We ran HSE on the (100) facet of SnAg₂Au (No. 119) (8.6 Å film) and found that its work function is 4.32 eV.